Na$_{2}$Mg$_{2}$SbBi (space group P4mm)
functional: GGA-PBEsol
hole mass (harmonic mean over directions): 0.338 m_e
shear modulus (Hill average): 15.14 GPa
Young's modulus (Hill average): 38.34 GPa
elastic constant C11: 62.10 GPa
elastic constant C12: 6.37 GPa

ordered MgTe$_{0.5}$Se$_{0.5}$ (space group P4/nmm), 2 + 2 superlattice
functional: MS-PBEl
hole mass (harmonic mean over directions): 0.531 m_e

BaTiAs2O8 (space group P-3)
functional: HSE06
remark: doubtful
hole mass (harmonic mean over directions): 1.808 m_e

ZnGa2S2Te2 (space group P1)
functional: LDA
hole mass (harmonic mean over directions): 0.280 m_e

Be$_{6}$TeO$_{5}$ (space group P31m)
functional: LDA
remark: doubtful
hole mass (harmonic mean over directions): 2.344 m_e

ScYS$_{3}$ (scandium yttrium sulfide) (space group R3c)
functional: TASK
hole mass (harmonic mean over directions): 0.636 m_e

ordered Rb$_{1.75}$Li$_{0.25}$O (space group P$\bar{4}$3m)
functional: LDA
hole mass (harmonic mean over directions): 3.075 m_e

K$_{2}$LaBiS$_{4}$ (potassium lanthanum bismuth sulfide) (space group P2/m)
functional: GGA-PBEsol
remark: doubtful
hole mass (harmonic mean over directions): 0.780 m_e

RbBeSb (rubidium beryllium antimonide) (space group P$\bar{6}$m2)
functional: MN12-L
hole mass (harmonic mean over directions): 0.319 m_e

RbY$_{2}$InS$_{4}$ (rubidium yttrium indium sulfide) (space group P$\bar{6}$m2)
functional: PBEsol+SOC
hole mass (harmonic mean over directions): 0.834 m_e
shear modulus (Hill average): 26.92 GPa
Young's modulus (Hill average): 67.88 GPa
elastic constant C11: 83.23 GPa
elastic constant C12: 28.87 GPa

Ga4AlSb5 (space group I-4)
functional: GGA-PBEsol
hole mass (harmonic mean over directions): 0.050 m_e
shear modulus (Hill average): 30.92 GPa
Young's modulus (Hill average): 77.51 GPa
elastic constant C11: 87.62 GPa
elastic constant C12: 31.57 GPa

Bi$_{4}$P$_{2}$S$_{3}$ (space group P$\bar{3}$m1)
functional: TM
remark: doubtful
hole mass (harmonic mean over directions): 0.303 m_e

GaVO4 (space group C2/m)
functional: r²SCAN
remark: doubtful: two programs disagree under PBEsol
hole mass (harmonic mean over directions): 2.028 m_e

ZnCd$_{5}$Se$_{4}$Te$_{2}$ (space group Cm)
functional: GGA-PBEsol
hole mass (harmonic mean over directions): 0.161 m_e
shear modulus (Hill average): 15.81 GPa
Young's modulus (Hill average): 42.85 GPa
Poisson's ratio (Hill average): 0.355
longitudinal speed of sound in a polycrystal: 3.509 km/s
transverse speed of sound in a polycrystal: 1.664 km/s

Ca$_{2}$MgSe$_{3}$ (calcium magnesium selenide) (space group P$\bar{3}$m1)
functional: GLLB-SC
hole mass (harmonic mean over directions): 0.516 m_e

Rb2Zn2OSe2 (space group C2/m)
functional: LDA
hole mass (harmonic mean over directions): 0.544 m_e